DFT results

According to HSEsol+SOC, Ni4Al2Si5Ge (P1) (remark: doubtful: it includes the strain energy of another functional's geometry) has an energy of mixing from Ni2AlGe3 and Ni2AlSi3 in the C2221 structure of 4.012 meV/atom.